First-principles data

Crystal  Space group  Method  Result
TiNiPdPt  I-4m2, No. 119  DFT (r2SCAN)  Ni quadrupolar coupling constant C$_Q$ (absolute value) 0.907 MHz; highest ν$_{NQR}$(Ni) 0.454 MHz
CsIr$_2$Sb$_2$  I4/mmm, No. 139  r²SCAN+rVV10  Ir quadrupolar coupling constant C$_Q$ (absolute value) 252 MHz; highest ν$_{NQR}$(Ir) 126 MHz